First-principles data

PBE gives InSc2YN4 (space group P2/m) (-1% uniaxial strain parallel to [001]) an electron effective mass of 0.30 mₑ.
PBE+D3 gives Al3P2As (space group P3m1) an electron effective mass of 0.33 mₑ.
LDA predicts that Tl2ClBr (space group P4mm) (on the lattice of Cs2ClBr) has an electron effective mass of 0.33 mₑ.
PBE+D3 predicts that a sheet of Ga2In4Se5S has an electron effective mass of 0.19 mₑ.
PBE+SOC gives a sheet of WMoSe4 (remark: doubtful) an electron effective mass of 0.59 mₑ.
r2SCAN+SOC predicts that ordered Zr0.75Hf0.25O2 (space group P4/mmm) (pressure: 4.5 GPa) has an electron effective mass of 0.89 mₑ.
PBE+D3(BJ) predicts that In2GaAl2Sb5 (space group Cm) has an electron effective mass of 0.03 mₑ.
revPBE+U gives Pb2MgMoO6 (space group Fm-3m) an electron effective mass of 1.04 mₑ.
PBEsol gives GeHfO4 (space group Cmmm) an electron effective mass of 0.32 mₑ.
PBE predicts that CdAs2 (space group Pna21) has an electron effective mass of 0.17 mₑ. As measured, CdAs2 (I4122) has an electron mass of 0.2 m_e.
r2SCAN gives Zn3CaO4 (space group I-42m) an electron effective mass of 0.28 mₑ.
PW91 gives LiBiHf2O6 (space group C2/m) an electron effective mass of 1.58 mₑ.
PBE gives Zn5CdS5Se (space group P3m1) an electron effective mass of 0.15 mₑ.
PBE gives Ga2Sc5N7 (space group R-3m) (+1.5% (0001) biaxial strain) an electron effective mass of 0.40 mₑ.
TASK gives GaAlP2 (space group P-4m2) (-1% biaxial strain in the (001) plane) an electron effective mass of 0.49 mₑ.
GFN1-xTB (tight binding) gives WMoS4 (space group Pm) (-1% biaxial strain in the (001) plane) an electron effective mass of 0.92 mₑ.
LDA predicts that NbScO4 (space group P-4m2) (with the lattice vectors of YNbO4) (remark: doubtful) has an electron effective mass of 0.59 mₑ.
r2SCAN gives CsCl-type TlBr (space group Pm-3m) an electron effective mass of 0.22 mₑ. Experimentally, it has an electron mass of 0.52 m_e (polaron mass, cyclotron resonance).
PBE gives ordered Mg0.2Zn0.8O (space group R3m) (pressure: 10 GPa) an electron effective mass of 0.18 mₑ.
r2SCAN predicts that LuAgS2 (space group I41/amd) has an electron effective mass of 0.29 mₑ.
PBE gives NbTaAgLiO6 (space group R3) (+1% uniaxial strain parallel to [1-100]) (remark: doubtful) an electron effective mass of 1.21 mₑ.
r2SCAN predicts that AlScO3 (space group I4/mcm) has an electron effective mass of 1.19 mₑ.
r2SCAN+D3(BJ) gives Cd4Zn2S5Te (space group P3m1) an electron effective mass of 0.15 mₑ.
WC predicts that natroxalate (NaCO2) has an electron effective mass of 3.01 mₑ.